crystal, symmetry, system, method, remark, substitution energy [eV]
Heusler Co2MnGa, Fm-3m, "Zn substituting for Co, 1 in 16", PET-OMat-S (machine-learned potential), -, 0.71
Al₃Ga₅P₅As₃, Pm, "Se_P center (site 5 of 5), sublattice concentration 1/10", vdW-DF2, -, 0.39
In₃ZnAsSe₄, P1, "Cd_In center (site 2 of 3), sublattice concentration 1/12", r2SCAN+D3(BJ)-ATM, doubtful: it includes the strain energy of another functional's geometry, 1.26
corundum-type In2O3, R-3c, "Na substituting for In, 1 in 16", GGA-PBEsol, -, 4.20
InGaAl2P4, Pmm2, "Si substituting for Ga, 1 in 4", HSE06 hybrid DFT, doubtful: it includes the strain energy of another functional's geometry, 1.78
alpha-GeSe, Pnma, "C substituting for Se, 1 in 16", DFT-LDA, -, 4.09
Ga₄AuPt₃Ba₂, P-4m2, "Al_Pt center (4-fold site), sublattice concentration 1/12", r2SCAN meta-GGA, doubtful, 0.95
Ag4GeSb3Te8, R-3m, "Se substituting for Te (next to 3 Ag and 3 Sb), 1 in 16", r2SCAN meta-GGA, -, -0.18
Bi₃Sr₅, P6₃/mcm, "La_Sr center (14-fold site), sublattice concentration 1/20", SevenNet-l3i5 (machine-learned potential), -, 0.08
Zn₂Rh₄MgGe, P4/mmm, "Au_Zn center (site 2 of 2), sublattice concentration 1/8", r2SCAN meta-GGA, -, 1.34
Ca₃GeS₄, Pmm2, "Te_S center (next to 2 Ca and 4 Ge), sublattice concentration 1/16", AM05, doubtful: it includes the strain energy of another functional's geometry, 0.95
In₃YMg₂, C2/m, "Zn_In center (next to 4 In, 4 Mg and 4 Y), sublattice concentration 1/18", HSE06 hybrid DFT, -, 0.44